Computed values

compound, space group, case, theory, remark, total magnetic moment per atom [μB per atom]
UCuSb₂, "P4/nmm, tetragonal", -, PBEsol, -, 0.58
VCo₃Pd₂, "C2/m, monoclinic", with the lattice vectors of VCo₃Ni₂, r2SCAN, doubtful, 0.53
manganese mononitride, "I4/mmm, tetragonal", (100) plane strained biaxially by +2%, PBEsol, -, 0.00
Sr3MgFe2O9, P-3m1, -, vdW-DF-C09, -, 0.00